Computed values

- monoclinic InAg9AuGe in Pm: DFT (PBEsol) mean distance d_avg of the 12 nearest atoms from the Ge site 2.880 Å